DFT results

Crystal  Case  Method  Remark  ¹¹⁵In C_Q [MHz]  Asymmetry parameter η of the electric field gradient tensor
InGaZnO₄ quenched into the amorphous state at 270 K ps⁻¹  In atom (with a share of the trapped electrons; neighbours O at 2.15, 2.19, 2.33 and 2.42 Å; nearest metal Zn at 2.72 Å; 2.77 Å from the defect) at an O vacancy holding one H (charge -1; as H on metal; the missing O was bonded to 2 In and 2 Ga; nearest metals Ga at 2.1 Å, In at 2.4 Å, Ga at 2.4 Å, In at 2.8 Å and In at 3.2 Å)  r²SCAN  such values missed their lab check, which had only other elements; a learned potential made the glass; it may ionize in a larger cell; metals trap two of the electrons, and in HSE06 such forms are almost never as stable as charge +1; includes a lasting rearrangement of the glass  -223  0.87